DFT results

formula & space group & system & experiment & method & calculated band gap [eV] \\
\hline
GeHfO$_{8}$SiZr & P2 & 2:2 superlattice & - & HSE06@PBE & 6.32 \\
YTaO4 & P21 & - & YTaO4 (phase not stated): optical gap = 5.1 eV (undoped, absorption and luminescence spectra) & PBE0@PBE & 5.73 \\